Computed values

TiHgCu2S4 (I-42m), under uniaxial strain of +2.25% in the [100] direction, other dimensions fixed
functional: SevenNet-l3i5 (machine-learned potential)
total energy per atom referenced to zero strain: 2.291 meV per atom
uniaxial tensile stress (negative in compression): 1.575 GPa

CaRbClBr2 (Cmcm)
functional: PET-MAD-S 1.6 (machine-learned potential)
remark: without LO-TO splitting
highest-frequency Γ mode without LO–TO splitting: 238 cm^-1

Fe3As2O8 (P-1)
functional: HSE06
mean atomic volume: 12.9 A^3/atom

InGaCuO4 (R3m)
functional: HSE06
largest on-site spin moment: 0.784 μB

orthorhombic ZnSiN2, shear strain of +5.4% between the [100] and [010] directions
functional: HSE06
computed band gap: 4.79 eV

GaIn3Mn8Fe4 (Pm-3m)
functional: PBEsol
ρ_calc: 8.401 g/cc
average nearest-neighbour interatomic distance: 2.543 Å
a-axis length: 5.971 Å
avg. NN distance at the Mn site (14 neighbors): 2.757 Å

ZnPd2In (P4/mmm)
functional: PBEsol
bulk elastic modulus: 152 GPa

WMgN2 (P63/mmc)
functional: PBEsol
E_f: -1.07 eV per atom

InLuCl2Br4 (C2)
functional: MGGAC
hole effective mass m_h* harmonically averaged over directions: 1.683 m0

Ag2ZnF4 (Aem2)
functional: HSE06
computed direct gap E_g,dir: 2.814 eV

wurtzite MgTe
functional: WC
electron band mass: 0.17 m0

Al8Cu3Ru (C222), ε_biax = +2.4% in the (010) plane
functional: r²SCAN
maximum distance from Cu to its first-shell neighbors: 2.648 Å
(010) out-of-plane strain: -2.578 %

In3Al2N3As2 (Cm)
functional: r²SCAN
E_f: -0.41 eV per atom

In3Ba7O2 (Cmmm)
functional: HSE06
mean atomic volume: 33.7 A^3/atom

Lu4CSe3 (Cmmm)
functional: SevenNet-0 (machine-learned potential)
lowest optical phonon frequency at Γ (imaginary shown as negative): 59.63 cm^-1

CuPt5Co4 (P4/mmm)
functional: HSE06
remark: doubtful: it includes the strain energy of another functional's geometry
E_f: -0.38 eV per atom